Computed values

## wurtzite GaN (P63mc), P on N's site next to interstitial F, charge 0, spin 1/2, about Cs symmetry, nucleus: Ga with 3 N at 1.94 Å and 1 P at 2.25 Å, 2.25 Å from the atom with the most spin, mean of 2 alike
r2SCAN on HSE06 geometries results
remark: this charge is never the stable one
⁶⁹Ga quadrupole coupling constant: 8.33 MHz
∫(ρ↑ − ρ↓) dV over the atom's Voronoi cell: 0.005 electrons